{"formula": "bare monoclinic HfO2(-111)", "case": "ligand transfer O* + WOF4 → O-WOF3* + F*, which hands F to a top Hf atom (originally bonded to 6 O), 1.31 nm² cell", "xc": "r²SCAN+rVV10", "zero-point correction to the adsorption energy before reaction [eV]": 0.04, "zero-point correction to the reaction energy (from the separated reactants to the product) [eV]": 0.05}